{"compound": "monoclinic SrIn2As2", "space_group": "P2/m", "method": "r2SCAN + SOC", "spin-splitting energy ΔE (VB) [meV]": 0.00, "α (VB spin splitting) [eV Å]": 0.00, "energy separation of the spin-split conduction bands [meV]": 0.00, "conduction band spin splitting parameter α_c [eV Å]": 0.00}
{"compound": "L12 trititanium aluminide", "method": "DFT (r2SCAN)", "PDOS(E_F) of titanium 3d orbitals per eV per atom of Ti": 1.08, "PDOS(E_F) of aluminum 3p orbitals per eV per atom of Al": 0.17}
{"compound": "K2Li2ThSe4", "space_group": "C2/m", "method": "r2SCAN+rVV10", "3p orbital population per K atom (occupied states)": 6.0, "centre of gravity of the occupied K 3p states with respect to the top of the valence band [eV]": -13.06, "6d orbital population per Th atom (occupied states)": 2.3, "5f orbital population per Th atom (occupied states)": 0.6, "centre of gravity of the occupied Th 5f states with respect to the top of the valence band [eV]": -0.71, "4p orbital population per Se atom (occupied states)": 4.9}
{"compound": "monoclinic Co8O2(TeO6)(AsO4)2", "space_group": "P21/c", "method": "r2SCAN+U shifted to the HSE06 gap", "refractive index extrapolated to infinite wavelength": 1.98, "ε_∞": 3.91, "refractive index at a wavelength of 589 nm": 2.03, "long-wavelength birefringence": 0.024, "birefringence at a wavelength of 589 nm": 0.032, "threshold energy for direct absorption of 1 per micrometer [eV]": 3.24}